{"compound": "Sc2Zn2Al", "space_group": "Immm", "method": "r²SCAN", "optical reflectivity R at 450 nm [%]": 43, "optical reflectivity R at 550 nm [%]": 54, "optical reflectivity R at 633 nm [%]": 58, "optical reflectivity R at 650 nm [%]": 59}
{"compound": "Nb6C2N", "space_group": "P-3m1, No. 164", "method": "r²SCAN", "optical reflectivity R at 450 nm [%]": 51, "optical reflectivity R at 550 nm [%]": 54, "optical reflectivity R at 633 nm [%]": 55, "optical reflectivity R at 650 nm [%]": 55}
{"compound": "ZrSi2", "space_group": "Cmcm, No. 63", "method": "r²SCAN", "optical reflectivity R at 450 nm [%]": 52, "optical reflectivity R at 550 nm [%]": 53, "optical reflectivity R at 633 nm [%]": 53, "optical reflectivity R at 650 nm [%]": 53}
{"compound": "YZr4Zn5", "space_group": "P4/mmm, No. 123", "method": "r²SCAN", "optical reflectivity R at 450 nm [%]": 51, "optical reflectivity R at 550 nm [%]": 56, "optical reflectivity R at 633 nm [%]": 55, "optical reflectivity R at 650 nm [%]": 55}
{"compound": "YNiCuSn", "space_group": "F-43m, No. 216", "method": "r²SCAN", "optical reflectivity R at 450 nm [%]": 44, "optical reflectivity R at 550 nm [%]": 48, "optical reflectivity R at 633 nm [%]": 60, "optical reflectivity R at 650 nm [%]": 60}
{"compound": "CaMg11Pd", "space_group": "C2/m, No. 12", "method": "r²SCAN", "optical reflectivity R at 450 nm [%]": 78, "optical reflectivity R at 550 nm [%]": 79, "optical reflectivity R at 633 nm [%]": 79, "optical reflectivity R at 650 nm [%]": 79}
{"compound": "Ni5InSe", "space_group": "P4/mmm", "method": "r²SCAN", "optical reflectivity R at 450 nm [%]": 46, "optical reflectivity R at 550 nm [%]": 62, "optical reflectivity R at 633 nm [%]": 65, "optical reflectivity R at 650 nm [%]": 66}
{"compound": "FrEuF3", "space_group": "Pm-3m, No. 221", "method": "r²SCAN", "optical reflectivity R at 450 nm [%]": 4, "optical reflectivity R at 550 nm [%]": 10, "optical reflectivity R at 633 nm [%]": 9, "optical reflectivity R at 650 nm [%]": 9}
{"compound": "Sc8CSe3S4", "space_group": "R-3m, No. 166", "method": "r²SCAN", "optical reflectivity R at 450 nm [%]": 24, "optical reflectivity R at 550 nm [%]": 21, "optical reflectivity R at 633 nm [%]": 38, "optical reflectivity R at 650 nm [%]": 40}
{"compound": "SrLa4Ag5", "space_group": "P4/mmm, No. 123", "method": "r²SCAN", "optical reflectivity R at 450 nm [%]": 42, "optical reflectivity R at 550 nm [%]": 54, "optical reflectivity R at 633 nm [%]": 50, "optical reflectivity R at 650 nm [%]": 51}
{"compound": "MoRhPt", "space_group": "Imm2, No. 44", "method": "r²SCAN", "optical reflectivity R at 450 nm [%]": 70, "optical reflectivity R at 550 nm [%]": 66, "optical reflectivity R at 633 nm [%]": 66, "optical reflectivity R at 650 nm [%]": 66}
{"compound": "Ba2SrPd4Bi3", "space_group": "P-4m2, No. 115", "method": "r²SCAN+rVV10", "optical reflectivity R at 450 nm [%]": 45, "optical reflectivity R at 550 nm [%]": 39, "optical reflectivity R at 633 nm [%]": 42, "optical reflectivity R at 650 nm [%]": 43}
{"compound": "V2Mn2Fe2GeSi", "space_group": "P-4m2, No. 115", "method": "r²SCAN", "optical reflectivity R at 450 nm [%]": 68, "optical reflectivity R at 550 nm [%]": 65, "optical reflectivity R at 633 nm [%]": 64, "optical reflectivity R at 650 nm [%]": 63}
{"compound": "BaAg2Al3", "space_group": "P6/mmm, No. 191", "method": "r²SCAN", "optical reflectivity R at 450 nm [%]": 51, "optical reflectivity R at 550 nm [%]": 63, "optical reflectivity R at 633 nm [%]": 64, "optical reflectivity R at 650 nm [%]": 64}
{"compound": "Nb12Ga3Sn", "space_group": "Pmmm", "method": "r²SCAN", "optical reflectivity R at 450 nm [%]": 54, "optical reflectivity R at 550 nm [%]": 58, "optical reflectivity R at 633 nm [%]": 59, "optical reflectivity R at 650 nm [%]": 58}
{"compound": "Sr2Mg5Ga3", "space_group": "P-4m2, No. 115", "method": "r²SCAN", "optical reflectivity R at 450 nm [%]": 65, "optical reflectivity R at 550 nm [%]": 65, "optical reflectivity R at 633 nm [%]": 60, "optical reflectivity R at 650 nm [%]": 60}